Calculated properties

formula	symmetry	system	theory	remark	isotropic hyperfine parameter a for ²⁷Al [MHz]	axial part b of the aluminum-27 hyperfine interaction (A∥ = A_iso + 2b) [MHz]
wurtzite AlN	P63mc	Hf on Al's site, charge -1, spin 1, about Cs symmetry, nucleus: Al with 4 N at 1.87 to 1.91 Å, 3.35 Å from the atom with the most spin	PBEsol on HSE06 geometries	the ground state is unsure; the isotropic part lacks core polarization	20.3	0.88